First-principles data

B3LYP-D4/C-PCM with no outer waters run on [Ru(HO2)3(H2O)3]⁺ cation in water, distorted octahedral, singlet, ligand bound by 3 O, protonated at O ×3; ligand, in any protonation state: peroxide (remark: a structure keeps a stray imaginary mode) finished: shortest bond length from Ru to the ligand's O = 1.838 Å, longest bond length from Ru to the ligand's O = 1.881 Å, shortest bond length from Ru to water = 2.102 Å, longest bond length from Ru to water = 2.241 Å